Q: What does r2SCAN+rVV10//rev-vdW-DF2 give for the reaction Ir(EtCp)(chd)* + O* → Ir(chd)* + cyclo[C(CH2CH3)(O)CHCHCHCH]* on Ir(111) precovered with 7.4 O per nm² (1.61 nm² cell, chd: 1,3-cyclohexadiene) (remark: the same calculation in rev-vdW-DF2 missed its lab check on clean surfaces' barriers; includes a transfer of charge that depends on the cell, and is probably overstated; an adsorbed state may be short-lived; the path may rise further; only an estimate, as no saddle converged)?
A: The transition-state energy relative to the separately adsorbed reactants is 1.62 eV.

Q: What does rev-vdW-DF2 give for the reaction Rh(CH2CHCH2)(CO)2* + O* → Rh(CO)2* + CH2CH(CH2)O* on Rh(100) (remark: this method missed its lab check; the saddle is only one stage's, and another may be higher; a much lower path may exist; DFT didn't follow the whole path)?
A: The transition-state energy relative to the separately adsorbed reactants is 1.28 eV.